- Sr(OH)2 (space group Pnma): PET-OMat (a learned potential that was trained on PBE), at its own relaxed structure and not DFT's V/N 12.1 Å^3/atom